compound; space group; theory; hyperbolic window width [eV]; average imaginary part of the interband relative permittivity (800–2500 nm)
Mg3Zr5; Pmm2; r2SCAN; 0.00; 50
Sc5HfN6; C2/m; r2SCAN; 0.00; 0.23
Co2Ni4Cu; R-3m; r2SCAN; 0.00; 37
Mg6Ir2Pt; P-3m1; r2SCAN; 0.00; 35
TiNbPt2; P4/mmm; r2SCAN; 0.00; 30
Na2PdPtIn4; Amm2; r2SCAN; 0.00; 33
Rh9Ir2Cu; P4/mmm; r2SCAN; 0.00; 112
Ca4AgAu3; Pmm2; r2SCAN; 0.00; 26